Simulation summary

| Formula | Symmetry | System | Theory | Remark | Result | measured |
|---|---|---|---|---|---|---|
| (100) TiTa8 surface | I4/mmm | 19.6 Å thick film | DFT (r2SCAN) | - | calculated bandgap energy 0.00 eV | - |
| GeSeTe | P3m1 | isolated sheet, 3-layer-thick film | rev-vdW-DF2 | - | calculated bandgap energy 0.00 eV | - |
| (110) MgLaYAg surface | P4mm | 5.3 Å thick film | DFT (PBEsol) | - | surface energy per unit area 0.98 J/m^2 | - |
| (10-11) hexagonal close-packed titanium surface | - | 15.4 Å thick film | DFT-LDA | doubtful: it includes the strain energy of another functional's geometry | surface energy per unit area 2.16 J/m^2 | Ti (P63/mmc): mean surface energy 1.7 J/m² |
| MgTiCu4In2 | P4/mmm | Ti-site vanadium, 1 out of 4 | DFT (PBEsol) | - | energy of substitution 1.21 eV | - |
| (010) Ti3CN2 surface | Cmcm | 12.7 Å thick film | hybrid DFT (HSE06) | - | electronic density of states near the Fermi level (within about 0.2 eV) 0.284 states/eV per atom | - |
| MoVS3Se | Cm | sheet, 1 layer | DFT-LDA | doubtful | WF 6.07 eV | - |
| Ti4MoBi | C2/m | Pb substituting for Bi, 1 in 6 | hybrid DFT (HSE06) | doubtful: it includes the strain energy of another functional's geometry | energy of substitution 0.27 eV | - |
| Ag2CuPS4 | Aem2 | - | PET-OMat-S+D3(BJ) (machine-learned potential) | - | formation energy -0.28 eV/atom | - |
| MoAl | Fd-3m | - | TM | - | electronic density of states near the Fermi level (within about 0.2 eV) 0.268 states/eV per atom | - |
| Sc5Co2Ag | Fmmm | - | TASK | - | electronic density of states near the Fermi level (within about 0.4 eV) 0.865 states/eV per atom | - |
| Pd5Ni2 | I4/mmm | - | DFT-LDA | - | net spin moment 0.35 μB per atom | - |
| Cd4ZnSe2S2Te | C2 | - | hybrid DFT (HSE06) | doubtful: it includes the strain energy of another functional's geometry | Cd4ZnS4Te–Cd4ZnSe4Te mixing energy (Imm2 endmembers as reference) 2.531 meV per atom | - |
| Ag4Cu3 | I4mm | - | r²SCAN+SOC | - | electronic density of states near the Fermi level (within about 0.2 eV) 0.270 states/eV per atom | - |
| Rh2AuIn | P4/mmm | neutral Rh vacancy, 32-atom cell | DFT (PBEsol) | - | electronic density of states near the Fermi level (within about 0.4 eV) 0.806 states/eV per atom | - |
| MgCu8In3 | Cm | In-site Cd (next to 12 Cu, 1 In and 3 Mg), 1 out of 9 | optB88-vdW | - | electronic density of states near the Fermi level (within about 0.4 eV) 0.358 states/eV per atom | - |